formula & method & remark & result \\
\hline
Fm-3m Rh2P (100) on a Fm-3m CaO (100) substrate & r2SCAN+rVV10 & - & shortest distance across 2.37 Å; interface dipole 2.58 eV \\
Al0.75Ga0.25As0.375P0.625/MgS heterostructure, coherently strained to (110)-oriented GaAs & HSE06+SOC & this method failed a lab check: barrier for electrons & electron barrier from the first layer into the second 0.300 eV \\